DFT results

formula & system & method & remark & result \\
\hline
bare Si(100), with buckled dimers (p(2×2)) & one impact of a neutral 25 eV Br atom, incident along the normal, on a line that passes 1.79 Å from Si at the top and 0.84 Å from Si 1.4 Å below the top, slab at 0 K, depths below the host's highest atom, negative above it & r2SCAN molecular dynamics & one trajectory, not a mean & projectile dNN (t = 1.1 fs) 3.94 Å; projectile dNN (t = 9.1 fs) 3.39 Å; projectile dNN (t = 17 fs) 2.85 Å; projectile dNN (t = 24.8 fs) 2.36 Å; projectile dNN (t = 32.6 fs) 1.96 Å; projectile dNN (t = 38.5 fs) 1.87 Å \\
β-Si3N4(0001) with 6.0 F and 6.0 NH per nm² & one impact of a neutral 25 eV Ar atom, incident along the normal, on a line that passes 0.15 Å from H 0.7 Å above the top and 0.52 Å from N 0.2 Å below the top, slab at 0 K, depths below the host's highest atom, negative above it & r2SCAN molecular dynamics & one trajectory, not a mean & projectile dNN (t = 1.2 fs) 2.96 Å; projectile dNN (t = 7.1 fs) 2.31 Å; projectile dNN (t = 13 fs) 1.70 Å; projectile dNN (t = 19 fs) 1.39 Å; projectile dNN (t = 26.7 fs) 1.64 Å; projectile dNN (t = 27.6 fs) 1.57 Å \\